1. 4H-CSi in P6$_{3}$mc, Hg-for-Si substitution (HgSi), 4H polytype, charge -1, spin 1/2, on the hexagonal site of Si, about C1 symmetry, nucleus: C with 4 Si at 1.88 to 1.89 Å, 2.87 Å from the atom with the most spin: HSE06 hybrid DFT principal ¹³C hyperfine coupling constant of smallest magnitude 5.24 MHz, middle principal component of the carbon-13 HFC tensor (ordered by magnitude) 5.37 MHz, largest-magnitude principal value of the ¹³C hyperfine tensor 29.2 MHz, core-polarization correction to the ¹³C Fermi-contact hyperfine coupling -8.93 MHz
2. C in Fd-3m, Os on C's site, charge +1, spin 1/2, about D2d symmetry, nucleus: C with 4 C at 1.52 to 1.56 Å, 2.58 Å from the atom with the most spin, mean of 4 alike: HSE06 hybrid DFT principal ¹³C hyperfine coupling constant of smallest magnitude 32.5 MHz, middle principal component of the carbon-13 HFC tensor (ordered by magnitude) 32.6 MHz, largest-magnitude principal value of the ¹³C hyperfine tensor 45.0 MHz, core-polarization correction to the ¹³C Fermi-contact hyperfine coupling -3.33 MHz